First-principles data

Si diffusion along the Σ13 (510)[001] symmetric tilt grain boundary in fcc Al
functional: DFT (PBEsol)
remark: the same calculation in r2SCAN missed its lab check
E(substitutional Si) − E(most stable Si state there): 0.00 eV
relative stability of the Si_Al–V_Al pair (energy above the most stable Si state there): 0.25 eV
excess energy of interstitial or interstitialcy Si over the most favorable Si state there: 0.16 eV

Si diffusion along the Σ13 (510)[001] symmetric tilt grain boundary in bcc Mo
functional: r2SCAN meta-GGA
remark: this method missed its lab check
E(substitutional Si) − E(most stable Si state there): 0.01 eV
relative stability of the Si_Mo–V_Mo pair (energy above the most stable Si state there): 0.87 eV
excess energy of interstitial or interstitialcy Si over the most favorable Si state there: 0.00 eV